formula & symmetry & case & functional & Seebeck coefficient with 10²⁰ electrons per cm³ at 300 K from the bands alone [μV/K] & Seebeck coefficient with 10²⁰ holes per cm³ at 300 K from the bands alone [μV/K] \\
\hline
KCuZrTe3 & Cmcm & temperature: 300, doping: 20 & a constant relaxation time in r2SCAN with spin-orbit coupling & -114 & 57 \\
Bi$_2$SCl & No. 166 & temperature: 300, doping: 20 & a constant relaxation time in r2SCAN with spin-orbit coupling & -64 & 93 \\